Simulation summary

According to BEEF-vdW, MoLi4O5 (P-1) has a calculated widest band gap in the vicinity of the Fermi level of 2.806 eV and a calculated energy gap between occupied and unoccupied states of 2.806 eV.